Pb3CdSnS5 (R3m), (11-20) surface, 6.1 Å film by HSE06 → theoretical smallest direct gap 0.888 eV
CaCO3 (P-1), (001) surface, 12.5 Å film by PBEsol → theoretical smallest direct gap 4.589 eV
(110) LaOH surface (F4̄3m), t_film = 6.0 Å by HSE06 → theoretical smallest direct gap 4.047 eV
Mo₂SSe₂Te (Cm), two-dimensional crystal, 2 ML by LDA → theoretical smallest direct gap 1.260 eV
BiSbSeTe₂ (R3̄m), two-dimensional crystal, number of layers: 1 by LDA → theoretical smallest direct gap 1.004 eV
(110) cubic BAs surface (F4̄3m), t_film = 22.0 Å by HSE06@PBE → theoretical smallest direct gap 2.241 eV [lab value: bulk BAs (F-43m): smallest direct gap = 4.12 eV (298 K, ellipsometry)]
(001) CoPSe surface (P2₁3), t_film = 11.0 Å by HSEsol → theoretical smallest direct gap 0.984 eV
Pt4S3Se5 (Pm), sheet, 2 layers by r²SCAN-L → theoretical smallest direct gap 1.018 eV
Ca2NCl (P63/mmc), (11-20) surface, 9.0 Å film by HSE06 → theoretical smallest direct gap 2.153 eV
CuC₂NH₂Br (P1̄) by HISS → theoretical smallest direct gap 2.974 eV
(100) Rb₂AgNbSe₄ surface (Fddd), t_film = 6.0 Å by r²SCAN → theoretical smallest direct gap 0.593 eV
Cs₂WO₂F₄ (C2/m) by HSE06 → theoretical smallest direct gap 4.266 eV
(100) Na₂ZnSiSe₄ surface (I4̄), t_film = 13.3 Å by HISS → theoretical smallest direct gap 3.697 eV
(110) Zn₂SeTe surface (I4̄2d), t_film = 14.5 Å by SOGGA → theoretical smallest direct gap 1.487 eV [lab value: bulk ZnSe0.5Te0.5 (alloy, F-43m): band gap = 2.3 eV]
(111) Mg₆Si₂N surface (Fm3̄m), t_film = 9.8 Å by HSE06 → theoretical smallest direct gap 0.790 eV
zinc-blende AlAs (F-43m), (110) surface, 8.0 Å film by TPSS → theoretical smallest direct gap 1.729 eV [lab value: bulk AlAs (zincblende, F-43m): smallest direct gap = 2.95 eV (300 K)]